Calculations on S8Se6W7 [P-62c] with r2SCAN+rVV10 yield a net moment of 0.0 μB/atom.
Calculations on TaNbNi6 [P4/mmm] with revTPSS yield a net moment of 0.0 μB/atom.
Calculations on Ca2SnGeO6 [R3] with r2SCAN yield a net moment of 0.0 μB/atom.
With HSE06, we obtain for NaBi4Mg2O4F9 [Cc] a net moment of 0.0 μB/atom.
Calculations on In2MgSe2Te2 [C2] with r2SCAN+rVV10 yield a net moment of 0.0 μB/atom.
Calculations on B4Cs5O12Sc2Tl [P1] with r2SCAN yield a net moment of 0.0 μB/atom.
Calculations on AuBa2Bi [Fm-3m] with r2SCAN+rVV10 yield a net moment of 0.0 μB/atom.
With r2SCAN+U, we obtain for CuO2Pt [Pmna] a net moment of 0.0 μB/atom.
With r2SCAN+U, we obtain for Cu3O2Tl [P-3m1] a net moment of 0.0 μB/atom.
Calculations on FeHf [Pm-3m] with r2SCAN yield a net moment of 0.0 μB/atom.
With r2SCAN, we obtain for Al2O5Si [C2/c] a net moment of 0.0 μB/atom.
With r2SCAN, we obtain for IInSb2Se4 [C2/m] a net moment of 0.0 μB/atom.
With r2SCAN, we obtain for In5SnO6(OH)6 [P1] a net moment of 0.0 μB/atom.
With r2SCAN, we obtain for O17SbTaZr6 [Ima2] a net moment of 0.0 μB/atom.
Calculations on Ga7InLi8Te16 [P-4] with r2SCAN+rVV10 yield a net moment of 0.0 μB/atom.
With r2SCAN0, we obtain for CaHgO2 [R-3m] a net moment of 0.0 μB/atom.
Calculations on Hg3Mo8Se16 [P-3m1] with r2SCAN+rVV10 yield a net moment of 0.0 μB/atom.
Calculations on Al5NiTaTi [Pmm2] with r2SCAN yield a net moment of 0.0 μB/atom.
Calculations on BNa3Se3 [P6_3/m] with HSE06 yield a net moment of 0.0 μB/atom.
Calculations on orthorhombic perovskite F3MnNa with r2SCAN+U yield a net moment of 0.0 μB/atom.
Calculations on SiZr [I4_1/amd] with r2SCAN yield a net moment of 0.0 μB/atom.
Calculations on Tl2Ag2HgZn3As4Se12 [C2] with r2SCAN yield a net moment of 0.0 μB/atom.
With r2SCAN, we obtain for stannite Cu2GeSe4Zn [I-42m] a net moment of 0.0 μB/atom.
With r2SCAN, we obtain for Ni9Sr [P-3] (remark: the magnetic order is undecided) a net moment of 0.0 μB/atom.